* amorphous-SiO$_2$/β-Ga$_2$O$_3$($\bar{2}$01) stack, Si atom (bonded to 4 O at 1.60 to 1.63 Å; 6.0 Å into the amorphous SiO2 from the interface) in a stack: PBEsol ΔSCF on HSE06 geometries (remark: atoms' shifts narrowly missed their lab check; one small model of the interface; the frozen core made Si's shifts 12% too large in test molecules) core-level Si 2p binding-energy shift (relative to the mean line inside the amorphous SiO2) -0.10 eV, initial-state part of the Si 2p shift (relative to the mean line inside the amorphous SiO2) -0.13 eV, final-state (screening) part of the Si 2p shift (relative to the mean line inside the amorphous SiO2) 0.03 eV
* SiO2 on Si(001) (model 3), Si atom (bonded to 1 O at 1.61 Å, 1 F at 1.62 Å and 2 Si at 2.30 to 2.31 Å; bonded to the added F; 2.6 Å into the Si from the interface) at a regular Si-Si bond with added 2 F (charge 0; 0.6 Å into the Si from the interface) in a stack: PBEsol ΔSCF on HSE06 geometries (remark: atoms' shifts narrowly missed their lab check; one small model of the interface; atoms move off their sites; the frozen core made Si's shifts 12% too large in test molecules) core-level Si 2p binding-energy shift (relative to the mean line inside the Si without the defect) 1.57 eV, initial-state part of the Si 2p shift (relative to the mean line inside the Si without the defect) 0.85 eV, final-state (screening) part of the Si 2p shift (relative to the mean line inside the Si without the defect) 0.72 eV
* SiO$_2$/4H-SiC (polar faces), Si atom (bonded to 1 O at 1.61 Å and 3 C at 1.84 to 1.98 Å; 2.2 Å from the defect's centre; 0.2 Å into the 4H-SiC from the interface at the C face (000-1) of 4H-SiC) at interstitial C (charge +2; 2.3 Å into the 4H-SiC from the interface at the C face (000-1) of 4H-SiC) in a stack: r²SCAN ΔSCF on HSE06 geometries (remark: atoms' shifts narrowly missed their lab check; one small model of the interface; the frozen core made Si's shifts 12% too large in test molecules) core-level Si 2p binding-energy shift (relative to the same atom without the defect) 2.20 eV
* monoclinic HfO$_2$(001)/amorphous SiO$_2$ stack, Si atom (bonded to 4 O at 1.57 to 1.83 Å; 3.2 Å from the defect's centre; 1.8 Å into the amorphous SiO2 from the interface) at an O vacancy (charge +2; 0.5 Å into the monoclinic HfO2 from the interface) in a stack: PBEsol ΔSCF on HSE06 geometries (remark: atoms' shifts narrowly missed their lab check; one small model of the interface; atoms move off their sites; the frozen core made Si's shifts 12% too large in test molecules) core-level Si 2p binding-energy shift (relative to the mean line inside the amorphous SiO2 without the defect) 0.88 eV, initial-state part of the Si 2p shift (relative to the mean line inside the amorphous SiO2 without the defect) 1.37 eV, final-state (screening) part of the Si 2p shift (relative to the mean line inside the amorphous SiO2 without the defect) -0.49 eV